DFT results

formula	space group	system	method	remark	result	measured
GaAl₂As₂Sb	Imm2	(010) slab, 6.2 Å film	EV93	doubtful: the gap is so narrow that the bands may be crossed or inverted	computed minimum direct band gap 0.918 eV	-
Co₂AlSi₂	P3̄m1	Mg-for-Si substitution, 8.33% Mg	DFT (LDA)	-	average DOS within approximately ±0.4 eV of the Fermi level 0.451 states/eV per atom	-
Ag2AsS3	Imm2	(010) surface, 17.1 Å film	DFT-HSE06	-	computed VBM–CBM gap 0.00 eV	-
NbWCrMn	F4̄3m	neutral W vacancy defect, 32-atom cell	r2SCAN+rVV10	-	average DOS within approximately ±0.4 eV of the Fermi level 0.589 states/eV per atom; near-EF spin polarization -37.16 %; total magnetization of the cell 5.155 μB; largest local spin magnetic moment μ_spin 0.771 μB	-
GdTaO4	P2/c	(010) surface, 10.9 Å film	DFT-r2SCAN	-	net magnetic moment μ 1.17 Bohr magnetons per atom	-
GeSb₂Se₂Te₂	Cm	Bi-for-Te substitution (next to 3 Ge and 3 Sb), 1 in 12	DFT-HSE06	doubtful: it includes the strain energy of another functional's geometry	substitution energy E_sub 0.73 eV	-
platinum disulfide	Pbca	atomically thin sheet, 3 layers	r2SCAN+rVV10	-	energy of cleavage 0.40 J/m²	-
KNi₂Sb₂P₂	Immm	(100) slab, 6.3 Å film	DFT (LDA)	doubtful: it includes the strain energy of another functional's geometry	specific surface energy 0.89 J/m²	-
ScPd₂Ga	P6₃/mmc	(112̄0) slab, 10.6 Å film	HSE12s	-	computed VBM–CBM gap 0.00 eV	-
IrRh₂Pt	R3̄m	-	DFT-PBEsol	-	ΔHf -0.03 eV/atom	-
chalcopyrite copper aluminum disulfide	I4̄2d	Sb-for-Cu substitution, 1 in 10	CAM-B3LYP	-	computed max. energy gap near EF 4.564 eV; computed electronic gap between occupied and empty levels 4.564 eV	undoped CuAlS2 (chalcopyrite, I-42d): band gap 3.5 eV (direct)
CuBiS₂	Fdd2	(010) slab, 9.7 Å film	HSEsol	doubtful: the cells may differ in a second way, such as a distortion that only some of them made, so their differences needn't come from the stated change	computed VBM–CBM gap 1.72 eV	bulk CuBiS2 (Pnma): band gap 1.65 eV
phosphonium bromide	P4/nmm	neutral H vacancy defect, 48-atom cell	r2SCAN+D3(BJ)	-	total magnetization of the cell 1 μB; largest local spin magnetic moment μ_spin 0.216 μB	-
Sr2CaPt4Ga3	P-4m2	neutral Pt vacancy (site 1 of 3), 30-atom cell, from the pure elements	DFT-PBEsol	-	ΔEf 1.76 eV	-
BaBi₂O₄	R3̄m	atomically thin sheet, 3 layers	HISS	-	IP 5.27 eV	-
CaMgLa4Se5S	Pm	-	DFT-PBEsol	-	average DOS within approximately ±0.4 eV of the Fermi level 0.400 states/eV per atom; enthalpy of mixing ΔH_mix from the P2/m end members CaMgLa₄S₆ and CaMgLa₄Se₆ 14.19 meV per atom	-
WMn₂Si	Cmmm	-	HSEsol	-	stiffness matrix element C44 195.3 GPa; Poisson's ratio (Hill) 0.245; polycrystalline P-wave velocity 7.053 km/s; shear sound speed (polycrystalline) 4.096 km/s; θD from elastic constants 598.2 K	-
lithium bromide	-	slab cut parallel to the (112̄0) plane, about 8 Å thick, with F for the outermost Br	PBEsol+D3(BJ)	-	computed minimum direct band gap 4.875 eV	-
In₂AlPSb₂	I4̄m2	(100) slab, 8.8 Å film	DFT (LDA)	doubtful: it includes the strain energy of another functional's geometry	specific surface energy 0.62 J/m²	-
FeCoNi	-	(001) film, about 11 Å thick (on the ordered crystal's own axes), with Mn for the outermost Fe	DFT-HSE06	doubtful	near-EF spin polarization -35.54 %	-
YBiC₃N₆	R3c	-	DFT-HSE06	-	atomic volume 16.9 Å3/atom	-
Ba2GeO2Te2	P21/m	-	HSE03	-	computed minimum direct band gap 1.339 eV	-
Mg₃SSe₂	Immm	(100) slab, 3.8 Å film	DFT-PBEsol	-	electron affinity 3.47 eV	-
ordered Hg₀.₈Zn₀.₂S	I4̄m2	(100) slab, 8.1 Å film	DFT-PBEsol	-	electron affinity 4.74 eV	-